Ce1 F2 La1 S2 (P4mm) / r2SCAN / density of states effective mass for electrons: 0.34 mₑ / N_C (300 K): 4.9e+18 per cm³ / ΔE to next CB (same spin): 0.43 eV / exchange splitting between the conduction band minima of the two spin channels: 0.11 eV / effective mass (holes): 6.2 mₑ / density-of-states mass m_d* for holes: 4.8 mₑ
Cs3 Ho3 Np1 S8 (R-3m) / r2SCAN+rVV10 / density of states effective mass for electrons: 5.4 mₑ / N_C (300 K): 3.2e+20 per cm³ / ΔE to next CB (same spin): 0.01 eV / exchange splitting between the conduction band minima of the two spin channels: 0.73 eV / effective mass (holes): 2.3 mₑ / density-of-states mass m_d* for holes: 1.5 mₑ
Cs1 Cu1 Po1 (C2/m) / r2SCAN+rVV10 / density of states effective mass for electrons: 0.17 mₑ / N_C (300 K): 1.7e+18 per cm³ / E_CB2 − E_CB1: 0.43 eV / effective mass (holes): 0.40 mₑ / density-of-states mass m_d* for holes: 1.3 mₑ / 300 K effective density of valence-band states N_V: 3.7e+19 per cm³
Ac2 O10 Ti3 Tl2 (I4/mmm) / r2SCAN+rVV10 / density of states effective mass for electrons: 1.1 mₑ / N_C (300 K): 3.1e+19 per cm³ / E_CB2 − E_CB1: 0.59 eV / effective mass (holes): 1.1 mₑ / density-of-states mass m_d* for holes: 3.8 mₑ / 300 K effective density of valence-band states N_V: 1.9e+20 per cm³